DFT results

Compound & Symmetry & Theory & Remark & Density of states within about 0.2 eV of the Fermi level [states/eV per atom] & Mean Fermi velocity [10⁵ m/s] & Spin polarisation near the Fermi level [%] & Largest spin moment on one atom [μB] \\
\hline
VSe₂ & P-3m1 & DFT-PBE & not the ground state & 0.518 & 3.556 & -2.95 & 0.825 \\